intermetallic Y₂CuAu (No. 225) | GGA-PBEsol | phonon-limited resistivity at 300 K 28.5 μΩ cm
W₂Ti₂Ge₃Si₅ (No. 99) | GGA-PBEsol | phonon-limited resistivity at 300 K 18.2 μΩ cm
intermetallic Sc₂NiZn (No. 225) | r²SCAN | phonon-limited resistivity at 300 K 26.5 μΩ cm
Ta₃Ti₃CN₂ (No. 156) | r²SCAN | phonon-limited resistivity at 300 K 53.1 μΩ cm
Cu₂SnGeP₄ (No. 82) | r²SCAN | phonon-limited resistivity at 300 K 31.2 μΩ cm
HfTi₂B₆ (hafnium titanium boride) (No. 191), at the lattice parameters of HfZr₂B₆ | r²SCAN | phonon-limited resistivity at 300 K 10.4 μΩ cm
intermetallic Zr₆PtIn (No. 200) | GGA-PBEsol | phonon-limited resistivity at 300 K 82.7 μΩ cm
intermetallic Cu₂GaZn₃ (No. 115) | GGA-PBEsol | phonon-limited resistivity at 300 K 6.2 μΩ cm
TiPt2Ni (I4/mmm) | GGA-PBEsol | phonon-limited resistivity at 300 K 15.0 μΩ cm
intermetallic Sc₄Ir₃ (No. 166) | r²SCAN | phonon-limited resistivity at 300 K 24.2 μΩ cm
TiZrV₂N₄ (titanium zirconium vanadium nitride) (No. 156), at the lattice parameters of TiNbV₂N₄ | r²SCAN | phonon-limited resistivity at 300 K 62.0 μΩ cm
Mo2IrAl9 (P312) | GGA-PBEsol | phonon-limited resistivity at 300 K 49.7 μΩ cm
intermetallic Ti₂Ru₃RhAl₂ (No. 123) | GGA-PBEsol | phonon-limited resistivity at 300 K 8.9 μΩ cm
YGa₂Ge₂ (yttrium gallium germanide) (No. 164) | GGA-PBEsol | phonon-limited resistivity at 300 K 17.5 μΩ cm
intermetallic ZrAg₅Ga (No. 123) | r²SCAN (remark: doubtful) | phonon-limited resistivity at 300 K 60.3 μΩ cm
intermetallic VAl (No. 11) | r²SCAN | phonon-limited resistivity at 300 K 25.5 μΩ cm
intermetallic Lu₂PdAl₆ (No. 164) | GGA-PBEsol | phonon-limited resistivity at 300 K 31.9 μΩ cm
intermetallic Sc₃NiGa₂Al₃ (No. 189) | GGA-PBEsol | phonon-limited resistivity at 300 K 29.4 μΩ cm
V₄N₂PAs (No. 187) | GGA-PBEsol | phonon-limited resistivity at 300 K 37.3 μΩ cm
intermetallic Mg₂TiRh₄In (No. 123) | r²SCAN | phonon-limited resistivity at 300 K 6.7 μΩ cm
TaHfInC (tantalum hafnium indium carbide) (No. 164), at the lattice parameters of TaNbInC | r²SCAN | phonon-limited resistivity at 300 K 34.1 μΩ cm
La₂SbSe (No. 166) | r²SCAN | phonon-limited resistivity at 300 K 27.8 μΩ cm
intermetallic TaTiCo₆ (No. 123) | r²SCAN | phonon-limited resistivity at 300 K 12.1 μΩ cm
HfZrSi₂ (hafnium zirconium silicide) (No. 38), at the lattice parameters of HfZrGa₂ | GGA-PBEsol | phonon-limited resistivity at 300 K 18.1 μΩ cm